We ran PBEsol on a (001)-oriented MnAu6Ag2 surface (C2/m) (16.4 Å thick layer) and found that its surface energy γ is 1.28 J m⁻².

When a neutral copper-on-tellurium antisite (CuTe) in CaLaCuSe2Te (Cmcm) (36-atom host supercell) is calculated with r2SCAN, the largest atomic shift in the host crystal is 0.190 angstrom.

When indium-site mercury (HgIn) in MgSc2In (P4/mmm) (1 of 8 replaced) is calculated with r2SCAN (remark: doubtful: the average over energy may be far from the value at the Fermi level itself, and can even change the other way), the N(E) within ~0.4 eV of E_F is 0.788 states/eV per atom.

We ran HSE06 on the (010) surface of K2VCl3F (Immm) (4.9 Å film) (remark: not the ground state) and found that its ionisation energy is 4.57 eV.

We ran PBEsol on nitrogen-site oxygen (ON) (site 3 of 6) in Hf2Zr2N3 (Cm) (1 of 18 replaced) and found that its N(E) within ~0.4 eV of E_F is 0.436 states/eV per atom.

We ran PBEsol on the (100) surface of TiTa2W2Mo4 (C2/m) (12.8 Å film) and found that its work function is 4.34 eV.

When FeCo6Ni5 (Immm) is calculated with MEAM (force field), the frequency of the lowest Γ-point optical mode (negative values denote imaginary frequencies) is 140.9 cm⁻¹.

We ran r2SCAN on aluminum-site cobalt (CoAl) in Mg3GaAlN4 (Cc) (1 of 4 replaced) and found that its substitution energy is 3.98 eV.

When titanium-site molybdenum (MoTi) (14-fold site) in Ti3SiC (Cmcm) (1 of 18 replaced) is calculated with r2SCAN (remark: doubtful: it includes the strain energy of another functional's geometry), the substitution energy is 0.59 eV.

We ran HSE06 on gallium-site indium (InGa) in LaPdGa (P-6m2) (1 of 12 replaced) and found that its substitution energy is 0.33 eV.

We ran HSE06 on B3Si (Imma) (remark: doubtful: it includes the strain energy of another functional's geometry) and found that its ΔH_f is -0.04 eV/atom.

When a sheet of Pt2S3Se (P21/m) (2 layers) is calculated with BEEF-vdW, the electron affinity is 4.94 eV.

We ran r2SCAN on Bi substituting for Sn in kesterite Cu2ZnSnSe4 (I-4) (1 in 4) and found that its theoretical energy gap between occupied and unoccupied states is 0.000 eV.

When CdFe2O4 (I4_1/amd) is calculated with AM05+U, the largest on-site spin moment is 4.347 μ_B.

We ran r2SCAN+D3(BJ) on a neutral Cd vacancy (site 3 of 3) in Cd3Zn5Se8 (Pmm2) (32-atom cell) and found that its theoretical widest band gap in the vicinity of the Fermi level is 1.329 eV and its theoretical energy gap between occupied and unoccupied states is 0.000 eV.

We ran r2SCAN on a (100)-oriented Ru4Ir4Ni surface (I4/mmm) (8.0 Å thick layer) and found that its average nearest-neighbour interatomic distance is 2.556 angstrom, its slab thickness between the outermost nuclei is 6.509 angstrom and its closest atom–atom distance is 2.512 angstrom.

We ran HSE06 on Pb7S2Se2Te3 (P-1) and found that its theoretical energy band gap is 0.84 eV.

When a (001)-oriented BaPdGe surface (P2_13) (10.1 Å thick layer) is calculated with r2SCAN, the average nearest-neighbour interatomic distance is 2.659 angstrom, the slab thickness between the outermost nuclei is 8.587 angstrom and the closest atom–atom distance is 2.384 angstrom.

When Mg2MnCl6 (C2/m) is calculated with r2SCAN, the net spin moment is 0.56 μB per atom.

We ran r2SCAN-L on TiB (Pnma) and found that its N(E) within ~0.4 eV of E_F is 0.527 states/eV per atom.

We ran HSE06 on the (11-20) surface of Ti2CuAl4 (R3m) (5.6 Å film) and found that its work function is 3.86 eV.

We ran r2SCAN on a neutral tantalum-on-tungsten antisite (TaW) in TaNbWMo (Cmm2) (36-atom host supercell) (remark: doubtful) and found that its N(E) within ~0.4 eV of E_F is 0.708 states/eV per atom.

When a neutral missing zinc atom (VZn) (site 4 of 6) in Zn3SSe2 (P3m1) (36-atom supercell, elemental reference states) is calculated with SevenNet-0 (machine-learned potential), the defect formation energy is 2.88 eV.

We ran r2SCAN on a (10-10)-oriented La3PdGa3Ge2 surface (P-62m) (18.8 Å thick layer) and found that its work function is 2.49 eV.

We ran r2SCAN on gold-site gallium (GaAu) in ScCo4Au (F-43m) (1 of 4 replaced) and found that its N(E) within ~0.4 eV of E_F is 0.877 states/eV per atom, its spin polarization near the Fermi level is -56.45 % and its largest on-site spin moment is 1.742 μ_B.

When Cu4Zn2SiGeS8 (C2) is calculated with PBEsol, the conduction-band effective mass is 0.20 mₑ.

When silicon-site aluminum (AlSi) (site 3 of 5) in Sn3Si5Ge8 (Pm) (1 of 10 replaced) is calculated with SG4 (remark: doubtful: it includes the strain energy of another functional's geometry), the substitution energy is 0.06 eV.

When a neutral native manganese interstitial (Mn_i) in CaMnF6 (R-3) (32-atom supercell, elemental reference states) is calculated with PBEsol, the defect formation energy is -0.62 eV.

We ran LDA on Ca2Ru2BC (P4mm) and found that its N(E) within ~0.4 eV of E_F is 0.654 states/eV per atom.

We ran PET-MAD-S 1.6 (machine-learned potential) on selenium-site nitrogen (NSe) (site 2 of 3) in TiMo3S5Se3 (Cm) (1 of 6 replaced) (remark: doubtful: it includes the strain energy of another functional's geometry) and found that its substitution energy is 1.30 eV.

When neutral hydrogen in an interstitial position (H_i) in MoCoNi2 (I4/mmm) (36-atom host supercell) is calculated with HSE06, the N(E) within ~0.4 eV of E_F is 0.535 states/eV per atom.

When a (100)-oriented Pd7In surface (I4/mmm) (9.8 Å thick layer) is calculated with PBEsol, the surface energy γ is 1.78 J m⁻².